Calculations on monoclinic CGe3Pb2 [Cm, No. 8] with DFT (PBEsol) yield a volume of 24 Å³/atom.
Calculations on hexagonal As2AuBa2Li [P-6m2, No. 187] (+2% biaxial strain parallel to (10-10), zero out-of-plane strain) with PET-OMat-S (machine-learned potential) yield an energy relative to the unstrained cell of 6.759 meV/atom and a mean in-plane stress, positive in tension of 1.870 GPa.